Task: estimate the harmonic transition-state theory on r²SCAN+rVV10//rev-vdW-DF2 result for the reaction NH3* → NH2* + H* on Mo(110) precovered with 5.3 Cl per nm² (1.12 nm² cell) (remark: the same calculation in rev-vdW-DF2 missed its lab check on clean surfaces' barriers; the layer rearranges into a higher form than its reference, and a lower one may exist; any barrier to entering the layer is left out).
Answer: log₁₀ of the reaction probability per gas-surface collision at 300 °C, without blocking by the layer -2.5

Q: What does harmonic transition-state theory on RPBE//rev-vdW-DF2 give for the reaction N2H4* → 2 NH2* on Ru(0001) precovered with 1.9 (EtCp) per nm² (supercell area of 1.59 nm²) (remark: any barrier to entering the layer is left out)?
A: The log₁₀ of the reaction probability per gas-surface collision at 300 °C, without blocking by the layer is -8.1.